Q: What does r2SCAN+rVV10 give for a (01-12)-oriented cadmium cyanamide surface in R-3m, #166?
A: The electron affinity χ from a semilocal functional is 2.49 eV and the semi-local DFT ionization potential (IP) is 5.26 eV.

Q: What does r2SCAN+rVV10 give for the (010) surface of Cs2SiAs2 in Ibam (remark: about 0.5 eV less on a face of like energy)?
A: The electron affinity χ from a semilocal functional is 0.81 eV and the semi-local DFT ionization potential (IP) is 2.18 eV.